Relaxed structures from a DFT study of a Ga vacancy near the interface of SiO2 on the polar faces of GaN

They can include metastable forms and reference structures, such as a clean host or a free molecule. Learned potentials proposed many of the starting structures, and made any amorphous part.

A periodic cell (Ga78H6N75O73Si33, charge -2, net moment 1 μB), relaxed in r2SCAN:
265
Lattice="11.4786 0 0 -0.4415 11.4701 0 0.483 -0.349 25.1699" pbc="T T T"
N 2.294 8.884 0.42
N 8.46 7.243 0.493
N 4.594 11.153 0.577
N 9.381 4.216 0.684
N 6.249 4.913 0.718
N 3.218 5.768 0.7
N 0.117 6.513 0.711
N 5.409 8.051 0.664
N 1.89 0.501 0.84
N 1.009 3.508 0.847
N 10.714 9.606 0.801
N 7.722 10.393 0.805
N 10.314 1.227 0.891
N 7.201 1.962 0.875
N 4.113 2.762 0.955
Ga 10.258 7.781 1.248
Ga 4.072 9.388 1.215
Ga 8.012 5.469 1.26
Ga 1.881 7.098 1.272
Ga 7.194 8.592 1.326
Ga 1.028 10.128 1.331
Ga 6.761 0.15 1.381
Ga 3.725 0.921 1.354
Ga 8.976 2.467 1.443
Ga 2.765 4.035 1.444
Ga 11.118 4.776 1.372
Ga 4.999 6.237 1.361
Ga 0.561 1.742 1.506
Ga 5.886 3.222 1.522
Ga 9.452 10.923 1.486
N 8.059 5.531 3.232
N 1.903 7.089 3.241
N 10.259 7.823 3.22
N 4.089 9.365 3.183
N 6.75 0.159 3.314
N 3.684 0.933 3.321
N 11.144 4.768 3.322
N 4.991 6.28 3.278
N 7.19 8.577 3.253
N 1.028 10.111 3.279
N 0.584 1.722 3.416
N 8.954 2.476 3.384
N 5.878 3.227 3.427
N 2.769 4.02 3.367
N 9.429 10.884 3.387
Ga 0.12 6.576 3.91
Ga 8.496 7.316 3.907
Ga 2.368 8.857 3.941
Ga 10.739 9.587 3.95
Ga 1.919 0.422 3.963
Ga 10.285 1.198 4.035
Ga 7.193 1.922 4.025
Ga 4.095 2.721 4
Ga 1.001 3.519 4.005
Ga 9.368 4.282 3.973
Ga 6.316 5.041 3.979
Ga 3.232 5.821 3.958
Ga 5.415 8.085 3.952
Ga 7.636 10.347 4.018
Ga 4.557 11.111 3.957
N 8.677 7.165 5.809
N 5.293 8.039 5.81
N 1.912 0.439 5.911
N 4.091 2.736 5.944
N 1.002 3.515 5.934
N 9.372 4.283 5.921
N 6.302 5.042 5.922
N 3.22 5.791 5.894
N 0.141 6.579 5.876
N 2.345 8.881 5.893
N 10.756 9.618 5.901
N 7.689 10.497 5.866
N 4.557 11.134 5.912
N 10.318 1.228 5.97
N 7.172 1.97 5.953
Ga 3.682 0.93 6.539
Ga 8.943 2.477 6.54
Ga 2.769 4.041 6.538
Ga 11.147 4.795 6.523
Ga 1.927 7.089 6.508
Ga 4.181 9.327 6.55
Ga 1.031 10.132 6.548
Ga 9.376 10.861 6.536
Ga 6.796 0.118 6.562
Ga 0.604 1.72 6.56
Ga 5.873 3.263 6.56
Ga 8.029 5.553 6.609
Ga 5.011 6.362 6.556
Ga 10.284 7.867 6.558
N 6.783 0.189 8.53
N 3.677 0.952 8.495
N 0.628 1.714 8.529
N 8.945 2.49 8.476
N 5.878 3.277 8.515
N 2.761 4.06 8.474
N 11.155 4.779 8.47
N 5.004 6.312 8.537
N 1.926 7.082 8.454
N 10.285 7.849 8.517
N 4.135 9.356 8.541
N 1.045 10.144 8.522
N 9.44 10.884 8.493
N 8.054 5.543 8.567
N 7.214 8.602 8.724
Ga 10.281 1.215 9.037
Ga 0.165 6.566 9.047
Ga 7.188 1.979 9.142
Ga 4.084 2.777 9.051
Ga 1.017 3.533 9.112
Ga 9.392 4.256 9.133
Ga 2.357 8.842 9.126
Ga 10.759 9.639 9.139
Ga 4.578 11.162 9.107
Ga 1.951 0.433 9.176
Ga 6.283 5.043 9.247
Ga 3.244 5.825 9.17
Ga 8.482 7.349 9.166
Ga 5.506 8.081 9.167
Ga 7.675 10.349 9.152
N 10.298 1.24 10.949
N 4.033 2.812 10.939
N 0.178 6.571 10.965
N 7.164 1.992 11.111
N 0.982 3.518 11.092
N 9.392 4.222 11.061
N 3.236 5.823 11.1
N 2.37 8.846 11.081
N 10.822 9.611 11.147
N 7.761 10.436 11.142
N 4.554 11.19 11.093
N 8.537 7.304 11.237
N 1.977 0.454 11.279
N 6.257 5.013 11.284
N 5.47 8.084 11.283
Ga 0.555 1.706 11.474
Ga 10.329 7.803 11.451
Ga 4.136 9.38 11.471
Ga 11.14 4.825 11.645
Ga 6.814 0.19 11.722
Ga 3.797 1.095 11.724
Ga 8.959 2.45 11.727
Ga 5.763 3.171 11.714
Ga 9.53 10.952 11.715
Ga 2.759 4.057 11.767
Ga 8.084 5.479 11.792
Ga 1.901 7.052 11.81
Ga 7.264 8.674 11.865
Ga 1.1 10.087 11.895
Ga 4.925 6.317 11.974
O 4.879 2.044 13.196
O 10.763 0.009 13.32
H 2.711 3.946 13.288
H 1.74 6.97 13.319
O 11.059 5.35 13.377
O 6.562 -0.174 13.456
O 8.972 1.947 13.478
O 8.376 5.182 13.543
O 1.41 9.69 13.638
O 7.379 8.962 13.685
O 4.758 6.303 13.816
Si 9.754 0.809 14.324
Si 9.773 5.32 14.323
Si 6.974 10.342 14.431
Si 4.935 2.389 14.8
O 6.086 3.55 14.901
Si 2.322 9.442 14.924
O 3.432 10.638 14.947
O 8.298 11.162 14.946
O 3.159 8.055 14.961
Si 3.895 6.621 15.139
O 9.718 6.689 15.239
O 3.476 2.902 15.286
O 9.919 4.096 15.356
O 2.748 5.462 15.361
O 10.607 1.53 15.511
O 5.35 1.153 15.75
O 5.959 10.149 15.706
O 0.922 3.437 15.781
Si 2.446 3.975 15.931
O 7.423 5.712 16.026
Si 4.631 11.037 15.967
Si 10.858 3.026 16.083
Si 6.811 4.199 16.2
O 1.456 9.501 16.279
Si 8.595 6.812 16.386
O 4.771 6.704 16.553
O 8.216 8.39 16.608
O 7.859 3.136 16.817
O 10.441 9.854 16.881
O 5.632 4.363 17.311
O 2.681 4.017 17.512
Si 0.444 9.569 17.502
Si 8.958 9.555 17.473
O 4.114 10.765 17.479
O 10.349 3.053 17.649
O 8.005 10.846 17.716
O 9.15 6.355 17.846
Si 5.278 5.852 17.857
Si 8.788 3.045 18.149
O 0.484 8.164 18.334
O 0.895 10.787 18.496
O 6.622 6.346 18.676
Si 2.74 4.803 18.899
O 4.08 5.726 18.939
Si 4.77 -0.219 19.005
Si 7.912 0.18 19.036
O 8.47 1.689 18.954
Si 8.16 5.885 19.046
O 9.305 9.079 18.993
O 8.37 4.274 19.138
O 1.45 5.763 19.093
O 6.323 0.165 19.16
O 3.925 1.147 19.249
Si 0.979 7.235 19.57
Si 1.121 -0.201 20.038
O 2.792 3.611 19.972
O 3.895 10.033 20.002
O 2.271 7.936 20.241
O 1.618 1.311 20.339
Si 3.074 2.06 20.294
Si 9.383 10.01 20.326
O 8.615 6.563 20.437
O 8.042 10.905 20.367
O 10.59 11.087 20.365
O 11.245 7.013 20.64
Si 2.782 9.306 20.939
O 1.511 10.306 21.028
Si 9.789 7.289 21.286
O 9.557 8.885 21.451
O 3.958 2.181 21.636
O 5.329 0.036 22.325
O 3.21 8.914 22.456
Si 4.833 1.484 22.788
O 9.656 6.727 22.819
O 5.732 8.976 23.372
O 6.058 2.252 23.525
O 4.912 4.475 23.495
O 11.07 4.606 23.523
O 2.328 5.083 23.532
O 1.09 7.681 23.51
O 9.794 2.251 23.587
O 8.362 4.411 23.603
O 6.983 6.59 23.637
O 1.126 1.217 23.714
O 7.792 -0.231 23.753
O 4.29 6.923 23.776
Si 2.269 8.724 23.789
O 8.346 8.665 23.778
O 1.658 10.24 23.849
Ga 5.604 10.714 23.775
O 9.917 10.687 23.782
O 3.696 1.078 23.936
Ga 0.76 5.92 23.932
Si 8.534 7.081 23.933
Si 9.795 3.787 24.033
Ga 6.603 4.017 23.958
Ga 10.862 0.921 24.102
Si 3.778 5.403 24.08
Si 5.74 7.583 24.073
Si 8.454 10.198 24.213
Si 2.316 0.314 24.258
H 7.661 1.585 25.019
H 1.499 3.107 24.994
H 11.15 9.375 24.955
H 4.663 2.438 25.111

A periodic cell (Ga78H6N75O73Si33, charge -1), relaxed in r2SCAN:
265
Lattice="11.4786 0 0 -0.4415 11.4701 0 0.483 -0.349 25.1699" pbc="T T T"
N 2.308 8.865 0.416
N 8.467 7.224 0.481
N 4.597 11.132 0.593
N 9.39 4.192 0.67
N 6.234 4.88 0.698
N 3.226 5.736 0.684
N 0.133 6.498 0.684
N 5.421 8.023 0.677
N 1.888 0.473 0.843
N 1.016 3.475 0.832
N 10.716 9.584 0.804
N 7.72 10.359 0.834
N 10.306 1.211 0.914
N 7.21 1.941 0.907
N 4.109 2.728 0.96
Ga 7.999 5.441 1.193
Ga 1.898 7.077 1.249
Ga 10.269 7.752 1.227
Ga 4.082 9.362 1.219
Ga 11.136 4.759 1.33
Ga 7.205 8.553 1.35
Ga 1.034 10.098 1.323
Ga 6.762 0.123 1.391
Ga 3.719 0.89 1.361
Ga 2.766 4.009 1.432
Ga 4.998 6.21 1.356
Ga 0.565 1.715 1.504
Ga 8.982 2.462 1.462
Ga 5.878 3.198 1.52
Ga 9.453 10.898 1.492
N 8.015 5.488 3.147
N 1.928 7.069 3.221
N 10.272 7.779 3.205
N 4.104 9.336 3.192
N 6.753 0.13 3.33
N 3.67 0.897 3.332
N 11.163 4.755 3.281
N 4.987 6.25 3.277
N 7.219 8.518 3.302
N 1.024 10.076 3.279
N 0.577 1.691 3.421
N 8.957 2.49 3.441
N 5.857 3.193 3.434
N 2.759 3.989 3.361
N 9.426 10.858 3.399
Ga 9.368 4.335 3.892
Ga 0.163 6.553 3.89
Ga 8.529 7.206 3.866
Ga 2.376 8.834 3.938
Ga 10.734 9.543 3.933
Ga 1.904 0.383 3.97
Ga 10.283 1.171 4.028
Ga 7.177 1.901 4.013
Ga 4.069 2.686 4.003
Ga 0.989 3.493 3.986
Ga 6.302 5.006 3.96
Ga 3.231 5.785 3.951
Ga 5.418 8.046 3.973
Ga 7.637 10.312 4.029
Ga 4.549 11.082 3.958
N 9.398 5.002 5.745
N 8.954 6.606 5.713
N 5.293 8.001 5.833
N 1.861 0.391 5.924
N 7.108 1.942 5.95
N 0.943 3.488 5.921
N 6.225 4.988 5.916
N 3.216 5.732 5.89
N 0.276 6.582 5.855
N 2.349 8.88 5.894
N 10.716 9.518 5.891
N 7.668 10.473 5.881
N 4.526 11.103 5.917
N 10.304 1.181 5.974
N 4.032 2.686 5.955
Ga 11.202 4.857 6.517
Ga 1.993 7.084 6.506
Ga 10.346 7.733 6.536
Ga 6.741 0.032 6.574
Ga 3.633 0.877 6.559
Ga 0.587 1.698 6.579
Ga 8.828 2.127 6.627
Ga 5.795 3.22 6.577
Ga 2.72 4.004 6.557
Ga 4.951 6.33 6.565
Ga 4.172 9.291 6.557
Ga 0.995 10.076 6.569
Ga 9.36 10.734 6.561
Ga 7.793 5.553 6.767
N 1.934 7.048 8.442
N 6.755 0.144 8.538
N 3.631 0.895 8.515
N 0.598 1.673 8.532
N 8.908 2.449 8.473
N 5.82 3.232 8.526
N 2.698 4.01 8.504
N 11.125 4.724 8.457
N 4.971 6.264 8.55
N 10.257 7.778 8.484
N 9.431 10.81 8.51
N 7.987 5.5 8.644
N 4.122 9.316 8.551
N 1 10.087 8.551
N 7.204 8.544 8.714
Ga 10.277 1.149 9.039
Ga 0.165 6.53 9.011
Ga 4.022 2.721 9.075
Ga 9.367 4.229 9.126
Ga 2.342 8.803 9.136
Ga 4.542 11.117 9.128
Ga 1.896 0.387 9.224
Ga 7.122 1.939 9.16
Ga 0.961 3.464 9.187
Ga 3.21 5.776 9.19
Ga 8.483 7.319 9.233
Ga 5.492 8.035 9.176
Ga 10.732 9.533 9.202
Ga 7.652 10.293 9.158
Ga 6.207 4.985 9.308
N 10.225 1.185 10.909
N 0.218 6.515 10.878
N 3.975 2.755 10.963
N 7.115 1.959 11.103
N 9.351 4.196 11.062
N 3.217 5.756 11.12
N 2.363 8.798 11.089
N 4.53 11.144 11.122
N 0.892 3.425 11.208
N 8.526 7.248 11.246
N 7.742 10.386 11.15
N 1.917 0.401 11.286
N 6.201 4.95 11.305
N 5.46 8.035 11.286
N 10.786 9.485 11.253
Ga 4.124 9.327 11.488
Ga 11.099 4.831 11.61
Ga 6.795 0.151 11.715
Ga 3.737 1.033 11.729
Ga 0.429 1.57 11.712
Ga 8.914 2.414 11.678
Ga 10.35 7.597 11.682
Ga 9.525 10.902 11.69
Ga 5.705 3.115 11.754
Ga 2.704 3.995 11.804
Ga 8.016 5.44 11.795
Ga 1.89 7.002 11.788
Ga 7.261 8.618 11.874
Ga 1.091 10.027 11.91
Ga 4.898 6.276 11.993
O 10.674 5.973 13.091
O 10.972 0.336 13.199
O 4.878 2.048 13.222
H 2.69 3.923 13.331
H 1.68 6.951 13.299
O 6.646 -0.121 13.471
O 8.964 2.016 13.451
O 8.212 5.225 13.581
O 7.384 8.949 13.685
O 1.468 9.768 13.663
O 4.781 6.321 13.829
Si 9.832 0.931 14.263
Si 9.625 5.542 14.261
Si 7.071 10.368 14.402
Si 4.964 2.425 14.819
O 8.503 11.124 14.754
O 6.071 3.629 14.886
O 3.166 8.077 14.923
Si 2.389 9.496 14.938
O 3.551 10.643 14.953
O 10.144 4.25 15.056
Si 3.913 6.66 15.143
O 3.517 2.923 15.339
O 9.613 6.828 15.253
O 2.778 5.492 15.362
O 10.581 1.662 15.5
O 0.987 3.468 15.736
O 6.107 10.246 15.722
O 5.425 1.203 15.762
Si 10.898 3.179 15.986
Si 2.494 4.014 15.953
O 7.357 5.851 16.029
Si 4.739 11.079 15.974
Si 6.786 4.317 16.168
O 1.536 9.575 16.3
Si 8.517 6.947 16.421
O 4.766 6.777 16.563
O 8.188 8.525 16.649
O 7.919 3.308 16.721
O 10.498 9.881 16.851
O 5.635 4.438 17.312
O 10.361 3.31 17.528
O 2.664 4.085 17.537
Si 0.493 9.601 17.501
Si 9.016 9.657 17.478
O 4.218 10.795 17.481
O 8.106 10.982 17.68
O 9.118 6.464 17.848
Si 5.273 5.926 17.869
Si 8.818 3.199 18.074
O 0.52 8.177 18.299
O 0.911 10.805 18.522
O 6.608 6.434 18.689
O 8.541 1.82 18.852
Si 2.755 4.859 18.932
O 4.079 5.801 18.947
Si 4.856 -0.174 19.007
Si 7.992 0.31 18.995
O 9.366 9.195 18.999
O 6.402 0.267 19.138
O 8.364 4.371 19.11
Si 8.145 5.98 19.055
O 1.463 5.804 19.169
O 3.976 1.172 19.25
Si 0.999 7.299 19.579
O 2.876 3.659 19.987
O 3.999 10.064 19.999
Si 1.183 -0.141 20.055
O 2.283 8.034 20.225
O 1.647 1.391 20.294
Si 3.122 2.097 20.285
Si 9.426 10.107 20.348
O 8.126 11.061 20.337
O 8.611 6.646 20.441
O 10.672 11.128 20.449
O 11.245 7.123 20.637
Si 2.859 9.371 20.936
O 1.642 10.432 21.047
Si 9.788 7.37 21.289
O 9.518 8.96 21.465
O 3.978 2.178 21.647
O 5.35 0.024 22.33
O 3.25 8.933 22.454
Si 4.839 1.466 22.796
O 9.671 6.76 22.807
O 5.74 8.967 23.396
O 4.925 4.472 23.452
O 11.068 4.6 23.511
O 2.339 5.056 23.515
O 1.129 7.659 23.48
O 6.054 2.23 23.555
O 9.797 2.231 23.573
O 8.367 4.401 23.603
O 6.99 6.576 23.634
O 1.122 1.195 23.729
O 7.795 -0.233 23.795
O 4.295 6.912 23.783
Si 2.296 8.71 23.772
O 8.332 8.658 23.789
Ga 5.608 10.704 23.788
O 9.918 10.667 23.822
O 3.696 1.045 23.934
Ga 6.602 3.998 23.94
Ga 0.775 5.906 23.902
Si 8.539 7.077 23.924
O 1.651 10.211 23.854
Si 9.801 3.767 24.016
Ga 10.857 0.906 24.113
Si 3.789 5.383 24.059
Si 5.749 7.567 24.08
Si 8.45 10.182 24.24
Si 2.314 0.285 24.256
H 1.514 3.057 24.98
H 11.149 9.365 24.959
H 7.681 1.564 25.051
H 4.667 2.398 25.115

A periodic cell (Ga78H6N75O73Si33, charge -1), relaxed in r2SCAN:
265
Lattice="11.4786 0 0 -0.4415 11.4701 0 0.483 -0.349 25.1699" pbc="T T T"
N 2.298 8.866 0.422
N 8.46 7.222 0.49
N 4.594 11.131 0.585
N 9.38 4.197 0.681
N 6.246 4.893 0.719
N 3.217 5.749 0.699
N 0.117 6.496 0.701
N 5.41 8.027 0.667
N 1.889 0.482 0.838
N 1.007 3.489 0.842
N 10.713 9.588 0.801
N 7.721 10.368 0.815
N 10.312 1.207 0.893
N 7.196 1.94 0.881
N 4.108 2.742 0.955
Ga 8.01 5.448 1.25
Ga 10.257 7.76 1.237
Ga 4.072 9.365 1.209
Ga 3.722 0.901 1.346
Ga 1.879 7.079 1.261
Ga 7.196 8.565 1.316
Ga 1.028 10.109 1.318
Ga 6.76 0.127 1.376
Ga 8.973 2.45 1.432
Ga 2.761 4.016 1.435
Ga 11.116 4.76 1.359
Ga 4.996 6.216 1.356
Ga 0.56 1.724 1.495
Ga 5.88 3.203 1.516
Ga 9.451 10.903 1.481
N 8.05 5.508 3.223
N 1.897 7.069 3.239
N 10.258 7.805 3.21
N 4.09 9.341 3.195
N 6.749 0.133 3.325
N 3.68 0.912 3.321
N 11.139 4.75 3.313
N 4.982 6.264 3.283
N 7.189 8.549 3.259
N 1.026 10.092 3.275
N 0.579 1.702 3.411
N 8.946 2.457 3.379
N 5.868 3.205 3.426
N 2.762 4 3.364
N 9.419 10.863 3.393
Ga 3.218 5.798 3.95
Ga 0.113 6.555 3.901
Ga 8.51 7.279 3.923
Ga 5.416 8.062 3.927
Ga 2.358 8.836 3.931
Ga 10.739 9.563 3.938
Ga 1.913 0.402 3.956
Ga 10.28 1.185 4.018
Ga 7.186 1.907 4.01
Ga 4.083 2.702 3.997
Ga 0.992 3.502 3.993
Ga 9.363 4.267 3.96
Ga 6.311 5.018 3.969
Ga 7.632 10.314 3.99
Ga 4.546 11.094 3.956
N 8.639 7.176 5.802
N 5.244 8.012 5.816
N 1.9 0.417 5.906
N 7.161 1.942 5.944
N 4.074 2.718 5.946
N 0.989 3.497 5.923
N 9.364 4.261 5.909
N 6.292 5.02 5.916
N 3.21 5.778 5.895
N 0.137 6.557 5.872
N 2.344 8.858 5.892
N 10.752 9.594 5.895
N 7.678 10.505 5.869
N 4.542 11.117 5.918
N 10.296 1.207 5.959
Ga 8.927 2.469 6.53
Ga 2.748 4.018 6.549
Ga 11.136 4.775 6.522
Ga 1.909 7.07 6.514
Ga 10.244 7.835 6.533
Ga 9.394 10.843 6.539
Ga 6.755 0.122 6.581
Ga 3.658 0.918 6.551
Ga 0.595 1.702 6.553
Ga 5.854 3.245 6.558
Ga 8.029 5.567 6.578
Ga 4.992 6.313 6.575
Ga 4.146 9.334 6.577
Ga 1.02 10.118 6.556
N 6.753 0.185 8.536
N 3.648 0.937 8.505
N 0.606 1.697 8.507
N 8.915 2.489 8.456
N 5.847 3.268 8.508
N 2.723 4.041 8.486
N 11.14 4.758 8.47
N 8.025 5.543 8.544
N 4.976 6.301 8.543
N 1.906 7.071 8.454
N 10.261 7.84 8.504
N 4.108 9.35 8.55
N 1.023 10.135 8.528
N 9.419 10.87 8.485
N 7.169 8.618 8.744
Ga 10.263 1.22 9.008
Ga 0.141 6.549 9.038
Ga 7.164 1.984 9.138
Ga 4.054 2.764 9.061
Ga 9.367 4.257 9.116
Ga 8.466 7.336 9.137
Ga 2.325 8.829 9.138
Ga 10.742 9.624 9.139
Ga 4.545 11.158 9.13
Ga 1.914 0.433 9.21
Ga 0.981 3.491 9.156
Ga 6.264 5.029 9.244
Ga 3.208 5.803 9.183
Ga 5.452 8.066 9.197
Ga 7.658 10.373 9.163
N 10.238 1.245 10.891
N 4.001 2.802 10.946
N 9.36 4.233 11.04
N 0.154 6.559 10.951
N 7.131 1.996 11.097
N 0.927 3.451 11.142
N 3.199 5.801 11.11
N 2.348 8.83 11.086
N 7.742 10.431 11.143
N 4.531 11.18 11.117
N 8.502 7.309 11.195
N 10.799 9.605 11.171
N 1.942 0.444 11.279
N 6.231 5.005 11.272
N 5.446 8.076 11.271
Ga 10.304 7.786 11.443
Ga 4.106 9.37 11.489
Ga 0.456 1.623 11.649
Ga 11.114 4.806 11.642
Ga 6.792 0.201 11.718
Ga 3.759 1.09 11.737
Ga 8.927 2.463 11.685
Ga 5.729 3.166 11.725
Ga 9.523 10.978 11.672
Ga 2.709 4.027 11.784
Ga 8.054 5.48 11.779
Ga 1.867 7.036 11.819
Ga 7.242 8.666 11.866
Ga 1.097 10.083 11.907
Ga 4.897 6.296 11.97
O 10.955 0.297 13.182
O 4.876 2.059 13.202
H 2.692 3.939 13.306
O 11.031 5.406 13.348
H 1.699 6.995 13.327
O 6.637 -0.101 13.468
O 9.001 2.021 13.452
O 8.359 5.239 13.531
O 7.359 8.967 13.671
O 1.456 9.755 13.652
O 4.779 6.312 13.805
Si 9.847 0.912 14.262
Si 9.758 5.368 14.311
Si 7.057 10.383 14.401
Si 4.946 2.422 14.807
O 8.486 11.129 14.759
O 6.096 3.586 14.891
O 3.182 8.07 14.92
Si 2.382 9.476 14.926
O 3.537 10.631 14.931
Si 3.921 6.644 15.131
O 9.721 6.733 15.226
O 3.486 2.928 15.293
O 9.92 4.138 15.334
O 2.773 5.49 15.355
O 10.633 1.592 15.503
O 6.09 10.25 15.717
O 5.376 1.194 15.757
O 0.932 3.499 15.765
Si 2.463 4.01 15.934
O 7.439 5.748 16.02
Si 4.711 11.069 15.967
Si 10.872 3.093 16.08
Si 6.823 4.235 16.193
O 1.533 9.546 16.289
Si 8.61 6.85 16.387
O 4.797 6.746 16.537
O 8.249 8.431 16.613
O 7.872 3.171 16.808
O 10.503 9.854 16.861
O 5.642 4.402 17.3
O 2.684 4.05 17.514
Si 0.501 9.577 17.5
Si 9.022 9.581 17.473
O 4.18 10.77 17.468
O 10.363 3.115 17.639
O 8.094 10.895 17.695
Si 5.296 5.893 17.847
O 9.168 6.385 17.842
Si 8.801 3.088 18.142
O 0.537 8.16 18.311
O 0.928 10.788 18.51
O 6.639 6.388 18.664
O 8.503 1.727 18.943
Si 2.771 4.828 18.906
O 4.095 5.773 18.922
Si 4.827 -0.22 19
Si 7.97 0.21 19.018
Si 8.172 5.92 19.041
O 9.371 9.113 18.994
O 6.38 0.17 19.141
O 8.373 4.309 19.133
O 1.475 5.77 19.135
O 3.975 1.141 19.254
Si 1.004 7.253 19.574
Si 1.169 -0.175 20.045
O 2.874 3.628 19.965
O 3.957 10.025 19.993
O 2.283 7.971 20.25
O 1.649 1.349 20.308
Si 3.119 2.07 20.282
Si 9.429 10.036 20.335
O 8.624 6.595 20.432
O 8.097 10.941 20.353
O 10.648 11.097 20.404
O 11.257 7.05 20.634
Si 2.83 9.33 20.939
O 1.594 10.37 21.042
Si 9.801 7.312 21.283
O 9.56 8.905 21.462
O 3.975 2.176 21.644
O 5.345 0.024 22.322
O 3.236 8.922 22.462
Si 4.841 1.468 22.791
O 9.667 6.726 22.811
O 5.74 8.959 23.382
O 6.059 2.233 23.546
O 4.916 4.46 23.492
O 11.071 4.587 23.522
O 2.33 5.056 23.534
O 1.11 7.659 23.5
O 9.786 2.231 23.592
O 8.365 4.405 23.607
O 6.983 6.569 23.636
O 1.126 1.2 23.717
O 7.793 -0.244 23.771
O 4.288 6.907 23.779
O 8.341 8.645 23.787
Si 2.281 8.709 23.779
Ga 5.607 10.697 23.771
O 9.918 10.665 23.795
O 3.701 1.047 23.935
Ga 0.763 5.903 23.917
Si 8.537 7.06 23.923
O 1.648 10.215 23.857
Si 9.795 3.769 24.028
Ga 6.606 4.001 23.951
Ga 10.861 0.902 24.095
Si 3.779 5.384 24.075
Si 5.742 7.562 24.071
Si 8.453 10.177 24.217
Si 2.316 0.291 24.251
H 7.651 1.56 25.025
H 1.498 3.088 24.988
H 11.147 9.363 24.955
H 4.663 2.418 25.11
